Calculated properties

## Er3CuSnS7 (space group P63), Mg on Er's site
r²SCAN with HSE06 band edges results
remark: further charges may be stable; 4f levels left out
transition level above valence band (0/-1): 0.65 eV
transition level below conduction band (0/-1): 1.83 eV

## PbFCl-type NdSF, vacant F site
HSE06 results
remark: 4f levels left out
transition level above valence band (+1/0): 2.13 eV
transition level below conduction band (+1/0): 0.02 eV

## hexagonal La3BeAlS7 (space group P63), La-site Mg
HSE06 results
transition level above valence band (+1/-1): 0.74 eV
transition level below conduction band (+1/-1): 2.26 eV

## triclinic Cu2ZnSnSe3S (space group P1), Zn-site Li
HSE06 results
transition level above valence band (0/-1): 0.03 eV
transition level below conduction band (0/-1): 0.87 eV

## tetragonal BaGaAlTe4 (space group P4/nbm), Ba-site K
r²SCAN+rVV10 with HSE06 band edges results
transition level above valence band (0/-1): 0.07 eV
transition level below conduction band (0/-1): 1.59 eV

## La2Zn2O5 (space group Pnma), interstitial H
DD-RSH-CAM results
transition level above valence band (+1/-1): 3.03 eV
transition level below conduction band (+1/-1): 1.69 eV

## half-Heusler TmPtSb, Sb-site C
r²SCAN with HSE06 band edges results
remark: 4f levels left out
transition level above valence band (0/-1): 0.01 eV
transition level below conduction band (0/-1): 0.60 eV

## monoclinic Ag2CdSiSe2S2 (space group C2), Cd-site Li
HSE06 results
transition level above valence band (0/-1): 0.15 eV
transition level below conduction band (0/-1): 1.57 eV

## alpha-ZnP2O6, Zn-site Li
r²SCAN with HSE06 band edges results
remark: further charges may be stable
transition level above valence band (0/-1): 1.70 eV
transition level below conduction band (0/-1): 5.38 eV

## β-GaS (space group P63/mmc), Cl on S's site
HSE06 results
transition level above valence band (+1/0): 1.69 eV
transition level below conduction band (+1/0): 0.64 eV
transition level above valence band (0/-1): 1.86 eV
transition level below conduction band (0/-1): 0.47 eV

## Na4MgTeO6 (space group C2), Sb on Te's site
r²SCAN with HSE06 band edges results
remark: further charges may be stable
transition level above valence band (0/-1): 2.01 eV
transition level below conduction band (0/-1): 2.60 eV

## spinel AgIn5S8, In-on-S antisite defect, site 16e at 0.38 0.38 0.38
r²SCAN with HSE06 band edges results
remark: further charges may be stable
transition level above valence band (+3/+2): 0.85 eV
transition level below conduction band (+3/+2): 0.10 eV
transition level above valence band (+2/+1): 0.90 eV
transition level below conduction band (+2/+1): 0.05 eV
transition level above valence band (+1/0): 0.94 eV
transition level below conduction band (+1/0): 0.01 eV

## m-ZrO2, vacancy-Ca pair (Vac_{O}–Ca_{Zr})
HSE06 results
transition level above valence band (0/-1): 4.23 eV
transition level below conduction band (0/-1): 0.98 eV
transition level above valence band (-1/-2): 4.84 eV
transition level below conduction band (-1/-2): 0.36 eV

## triclinic Y4Zr3O12 (space group P-1), O self-interstitial
r²SCAN with HSE06 band edges results
transition level above valence band (+2/+1): 0.27 eV
transition level below conduction band (+2/+1): 5.56 eV
transition level above valence band (+1/0): 0.94 eV
transition level below conduction band (+1/0): 4.89 eV
transition level above valence band (0/-2): 1.95 eV
transition level below conduction band (0/-2): 3.87 eV

## cubic Lu2Sn2O7 (space group Fd-3m), vacant Lu site
r²SCAN with HSE06 band edges results
transition level above valence band (-2/-3): 1.32 eV
transition level below conduction band (-2/-3): 3.09 eV

## Ag2In2SeS3 (space group C2), Sm on Ag's site
r²SCAN+rVV10 with HSE06 band edges results
remark: further charges may be stable; 4f levels left out
transition level above valence band (+2/+1): 1.27 eV
transition level below conduction band (+2/+1): 0.07 eV
transition level above valence band (+1/0): 1.33 eV
transition level below conduction band (+1/0): 0.02 eV